Calculated properties

According to r2SCAN, a Zn atom (bonded to 4 O; 2.64 Å from the defect) at interstitial H (charge -1; as H on metal; nearest metals Zn at 1.6 Å, In at 2.1 Å, In at 2.3 Å, Zn at 2.6 Å and Zn at 3.1 Å) in a-InZnO (In:Zn = 1:1) (remark: not checked against measurements; a learned potential made the glass; usually not the lowest form at this charge; includes a lasting rearrangement of the glass; without the cell's charged background, about 0.2 eV higher per unit of positive charge; with the core hole its sign may differ) has an initial-state Zn 1s binding-energy shift (relative to its element's mean in the defect-free film) of 0.17 eV and an initial-state Zn 1s binding-energy shift (relative to the same atom without the defect) of 0.36 eV.
At the HSE06 on r2SCAN geometries level, a Zn atom (bonded to 4 O; 2.47 Å from the defect) at interstitial H (charge +1; as a hydroxyl; nearest metals Ga at 2.4 Å, Zn at 2.5 Å, Zn at 2.6 Å, In at 2.9 Å and Zn at 2.9 Å) in non-crystalline InGaZnO4 formed by cooling at 270 kelvin per picosecond (remark: such values missed their lab check; a learned potential made the glass; includes a lasting rearrangement of the glass) shows a quadrupole coupling C_Q of ⁶⁷Zn of -17.5 MHz.
According to r2SCAN, interstitial H at the coincidence interface of Al-terminated θ-CuAl2(001) with Ti(0001) (one solute atom per 1.08 nm², matched at 3:15 surface cells, rotated by 15°, Ti strained by 0.1% and -3.6%) (remark: not checked against measurements; an idealized interface, with no sites tried inside the Ti; the partner has distorted; the host has moments that may be an artifact; the interface was relaxed in a higher electronic state) has a segregation energy from an interstitial site in bulk CuAl2 (negative if bound) (most stable site) of -1.17 eV.
At the LAK on r2SCAN geometries level, an O atom (bonded to 3 Ga; 3.06 Å from the defect) at interstitial H (charge -1; as H on metal; nearest metals Ga at 1.7 Å, In at 2.0 Å, Ga at 3.1 Å, Ga at 3.2 Å and Ga at 3.2 Å) in a-InGaO (In:Ga = 1:5) (remark: such values missed their lab check; a learned potential made the glass; usually not the lowest form at this charge; includes a lasting rearrangement of the glass; the sign means little, as η is near 1) shows a quadrupole coupling C_Q of ¹⁷O of -3.71 MHz.